DFT results

Formula, Symmetry, System, Functional, Remark, Formation energy [eV per atom], measured
LaYSc2O6, "P-3m1, #164", -, MACE-MPA-0+D3(BJ) (machine-learned potential), -, -3.72, -
Cu3PAs, "Pmm2, #25", -, PET-OMat-S (machine-learned potential), -, 0.08, -
HfZrVN3, P3m1, -, PET-OMat-S (machine-learned potential), -, -1.52, -
K2Mn6O13, "C2/m, #12", -, PBE+U, -, -1.79, -
LiHf5, "P-62m, #189", -, PBEsol, -, 0.17, -
WC-type molybdenum monophosphide, -, -, PET-OMAD-S (machine-learned potential), -, -0.76, -
BiIn3Se3Te3, -, freestanding sheet, MACE-MPA-0 (machine-learned potential), -, -0.38, -
WReS2Se2, -, sheet, rSCAN, doubtful: it includes the strain energy of another functional's geometry, -0.50, -
GeTa4C4Sn, "P3m1, #156", -, LDA, doubtful: it includes the strain energy of another functional's geometry, 0.20, -
TiAl2NbCo8, "P3m1, #156", -, SevenNet-l3i5 (machine-learned potential), -, -0.34, -
Ni5Cu3Al4, P3m1, -, SevenNet-0 (machine-learned potential), -, -0.43, -
Lu2ZrN2S2, "P-6m2, #187", -, vdW-DF-cx, doubtful: it includes the strain energy of another functional's geometry, -1.75, -
Pd2NiSi6, I4/mmm, -, PBEsol, -, -0.34, -
MgPbO2, P4mm, -, SevenNet-0+D3(BJ) (machine-learned potential), -, -1.70, -
YAlGa4N6, "Cm, #8", -, SevenNet-l3i5 (machine-learned potential), -, -0.79, -
Ir2AgCuAl12, "P3m1, #156", -, PET-MAD-S 1.6 (machine-learned potential), -, -0.32, -
cubic yttrium sesquioxide, "Ia-3, #206", -, MACE-MPA-0 (machine-learned potential), -, -3.71, formation enthalpy = -1905.3 kJ/mol (298 K)
Mn6RuPtN2, P4/mmm, -, PET-OMat-S (machine-learned potential), -, -0.28, -
Cu2In3Sn, "Amm2, #38", -, r2SCAN, -, 0.09, -
ScSbTe3, "P3m1, #156", -, r2SCAN+D3(BJ), -, -0.59, -
Zn4SSe2Te, Pm, -, PBE, -, -0.63, -
InTlBi2, "P3m1, #156", -, SevenNet-l3i5 (machine-learned potential), -, 0.10, -
InGaSTe2, -, sheet, PBEsol, -, -0.23, -
ScYN2, "C2, #5", -, PBEsol, doubtful: it includes the strain energy of another functional's geometry, -1.91, -
AgCrSSe, "R3m, #160", -, PET-OMat-S (machine-learned potential), -, -0.35, -
In2Ga3Al3N8, "Pm, #6", -, PET-OMat-S (machine-learned potential), -, -0.66, -
K5Sr2As3, "I4/mmm, #139", -, LDA, doubtful: it includes the strain energy of another functional's geometry, -0.60, -
CuHf, "Pm-3m, #221", -, PBEsol, -, -0.09, -
dipalladium silicide, "P63/mmc, #194", -, vdW-DF-cx, doubtful: it includes the strain energy of another functional's geometry, -0.52, Pd2Si (P-62m): formation enthalpy = -240 kJ/mol (298 K)
MoTeSe, -, freestanding sheet, LDA, doubtful: it includes the strain energy of another functional's geometry, -0.44, -
Nb2S3Te, P3m1, -, r2SCAN, doubtful: it includes the strain energy of another functional's geometry, -0.96, -
VTaC2, "P4/mmm, #123", -, r2SCAN, -, -0.61, -